Simulation summary

formula	symmetry	theory	density of states N(E) averaged over approximately E_F ± 0.4 eV [states/eV per atom]	mixing enthalpy with respect to I4/mmm PtPd4Ag4 and I4/mmm PtPd4Au4 [meV/atom]
Pt-Pd-Ag-Au compound PtPd4Ag2Au2	Immm	PBEsol	0.801	-10.84